DFT results

Q: What does LAK on r2SCAN geometries give for a Ga atom (neighbours O at 1.84, 1.85 and 1.86 Å; nearest metal Zn at 3.15 Å; 1.89 Å from the defect) with the most spin in its sphere at an O vacancy (charge +1; the missing O was bonded to 2 In and 1 Ga; nearest metals Ga at 1.9 Å, In at 1.9 Å, In at 2.5 Å, Zn at 3.2 Å and In at 3.5 Å) in amorphous InGaZnO4 with a low mass density of 5.53 g cm⁻³ (remark: not checked against measurements; a learned potential made the glass; the isotropic part lacks core polarization; this form is never the stable one in HSE06)?
A: The ⁶⁹Ga Fermi-contact hyperfine constant is 1020 MHz, the ⁶⁹Ga hyperfine tensor eigenvalue closest to zero is 966 MHz, the ⁶⁹Ga HFC tensor principal value of intermediate magnitude is 971 MHz and the largest-magnitude principal value of the ⁶⁹Ga hyperfine tensor is 1124 MHz.

Q: What does r2SCAN ΔSCF on r2SCAN+rVV10 geometries give for an N atom (in F2N; bonded to 2 F, and to Ge of the surface) of reacted NF3 (split into F2N (on Ge) and F (on Si)) on Si0.5Ge0.5(100)-(2×1) slab whose dimer atoms each carry one H (at a coverage of 0.82/nm²) (remark: one random arrangement of the alloy; other products may be lower; less sure, as electrons probably drifted into a level that the hole pulls down)?
A: The BE(N 1s) relative to E_vac of the surface prior to adsorption (single-line experimental calibration) is 406.39 eV.

Task: estimate the ωB97M-V//ωB97X-D3(BJ) result for electron-induced ion-pair dissociation of gaseous CF2ICF2I into CF2I⁺ and CF2I⁻ (parent molecule: tetrafluoro-1,2-diiodoethane) (remark: not checked against measurements).
Answer: thermochemical threshold Eth(0 K) 9.17 eV

Q: What does r2SCAN give for carbon at the Σ13 (431)[-111] symmetric tilt boundary of face-centered cubic Cu (A = 0.98 nm² per solute) (remark: only its sign was checked against measurements)?
A: The solute-induced change in the work of separation per solute atom in the Rice-Wang model, solute staying where cleavage leaves it (negative = embrittling) is 0.33 eV and the Δ(2γ_int), solute left at its as-cleaved site is 0.05 J m-2.

Q: What does r2SCAN+rVV10 give for H2S adsorbed on the clean NiO(100) surface (0.73 intact molecules per nm²) (remark: no Hubbard U)?
A: The surface distortion energy is 0.08 eV, the ΔE_def of the adsorbate is 0.00 eV, the interaction term of the adsorption energy, with adsorbate and surface in their deformed geometries is -0.76 eV, the non-local van der Waals contribution to the adsorption energy is -0.18 eV, the change in vibrational zero-point energy (ZPE) due to adsorption is 0.06 eV and the ω_max of the adsorbate (harmonic) is 2664 cm-1.

Task: estimate the HSE06 result for Pt3La7 in P63mc, hexagonal (r2SCAN-relaxed structure).
Answer: ballistic conductance per unit area across the (0001) plane 0.250 ×10¹⁵ S/m², ballistic conductance per unit area across the (10-10) plane 0.198 ×10¹⁵ S/m², ballistic conductance per unit area across the (11-20) plane 0.200 ×10¹⁵ S/m² and ballistic conductance per unit area across the (10-11) plane 0.234 ×10¹⁵ S/m²

Q: What does LC-ωPBE-D3(BJ)/SMD//B3LYP-D4 give for the aqueous cleavage of the Si-O bond of Si(OSi(OH)3)2(OH)-OSi(OH)3 (a cluster model of SiO2) by acid hydrolysis with H3O⁺ (associative pathway, 3 additional explicit waters, etchant concentration 1 mol/L) (remark: this method missed its lab check; the change with temperature is unreliable; probably too high, as the hydronium must stay beside the bond)?
A: The log10(k_Eyring/s⁻¹) per bond at 80 °C with 1 mol/L etchant is -3.5 and the log10(k_Eyring/s⁻¹) per bond at 160 °C with 1 mol/L etchant is -2.7.

Task: estimate the optB88-vdW//r2SCAN+rVV10 result for a full inhibitor layer of aniline (bound by aniline → C6H6N* + H*) on bare RuO2(110) (1.18 nm² cell, 1.7 molecules per nm²) (remark: r2SCAN+rVV10 missed its lab check on layers' densities and losses; another form of the layer is likelier; its electronic state is in doubt).
Answer: average reaction energy per molecule -2.44 eV and reaction energy of putting back the most weakly held molecule -2.48 eV

Task: estimate the RPBE ΔSCF on r2SCAN+rVV10 geometries result for an F atom (bonded to Ir of the surface; F-surface Ir 1.94 Å) of reacted NF3 (split into NO (with O from the slab, with no bond to the surface) and 3 × F (on Ir)) on (2×2) phase of fcc-site O on Ir(111) at 1/4 ML coverage (at a coverage of 0.98/nm²) (remark: its lab check passed, but had no case like this; other products may be lower).
Answer: EB(F 1s) (EF = 0, calibrated to one experimental line) 681.94 eV

Task: estimate the ωB97M-V/C-PCM//B3LYP-D4 result for acid hydrolysis of the Si–O bond in the SiO2 cluster model Si(OH)3-OSiH3 by aqueous H3O⁺ (1 further explicit water, etchant at 1 mol/L, associative path) (remark: this method missed its lab check; the change with temperature is unreliable; with so few waters the separated reactants lie too high, so the etchant seems too reactive).
Answer: log10(k_Eyring/s⁻¹) per bond at 80 °C with 1 mol/L etchant 1.7 and log10(k_Eyring/s⁻¹) per bond at 160 °C with 1 mol/L etchant 2.4

Q: What does RPBE give for C interstitial at the 1/2⟨111⟩ screw dislocation in Fe in Im-3m, cubic (b = 1/2⟨111⟩, line direction ⟨111⟩, defect spacing of 7.4 Å along the line) (remark: functionals differ widely in iron)?
A: The Hirshfeld μ(C), bulk site is 0.08 Bohr magnetons.

Q: What does HSE06 on r2SCAN geometries give for an In atom (bonded to 5 O; to 4 O without the defect; 3.89 Å from the defect) at interstitial H (charge -1; as H on metal; nearest metals Ga at 1.5 Å, Ga at 2.5 Å, In at 2.6 Å, In at 3.0 Å and In at 3.1 Å) in non-crystalline In–Ga–Zn oxide with [In]:[Ga]:[Zn] = 2:2:1 (remark: such values missed their lab check, which had only other elements; a learned potential made the glass; usually not the lowest form at this charge; includes a lasting rearrangement of the glass)?
A: The ¹¹⁵In NMR quadrupolar coupling parameter C_Q is -239 MHz.